Simulation summary

RPBE run on F diffusion along the Σ5 (210)[001] symmetric tilt grain boundary in bcc W (remark: the same calculation in r2SCAN missed its lab check) finished: migration activation energy Em of the F interstitial along [001] = 0.54 eV, migration activation energy Em of the F interstitial along [1-20] = 2.00 eV